* Pb2Sn2Se3Te (space group Pmmm): optB86b-vdW formation enthalpy -0.48 eV per atom